Calculated properties

C interstitial at the asymmetric Σ33 (-2 -13 5)/(-3 -3 2) grain boundary in bcc Mo (misorientation angle 33.6°), site ranked 24 of 76 by stability with a machine-learned interatomic potential (1 = most stable), 0.72 solute atoms/nm² by r2SCAN (remark: not checked against measurements) -> segregation energy from its most stable site in bulk Mo (negative if bound) -1.45 eV